ordered In₀.₆Ga₀.₄As₀.₈Sb₀.₂ (R3m), at 1.5 GPa; PET-OMAD-S (machine-learned potential); volume 26.5 Å³ per atom
ordered Cd₀.₂₅Zn₀.₇₅Se₀.₇₅Te₀.₂₅ (P3m1), uniaxially strained by -0.75% along [11-20]; SevenNet-0 (machine-learned potential); volume 26.4 Å³ per atom
Be₂Cd₃Se₅ (R3m); r2SCAN; volume 24.0 Å³ per atom
Ni₄Zn₃Al (I4/mmm); HSE03; volume 11.8 Å³ per atom
ZnGa₂SiN₄ (I-42m); PBEsol+D3(BJ); volume 10.8 Å³ per atom
InSbS₃ (Pnma); r2SCAN+D3(BJ)-ATM; volume 23.8 Å³ per atom
ordered YSb₀.₂₅As₀.₇₅ (Pm-3m); PET-OMAD-S (machine-learned potential); volume 25.1 Å³ per atom
BaLaZn₂Sn₂ (P-3m1); r2SCAN; volume 29.0 Å³ per atom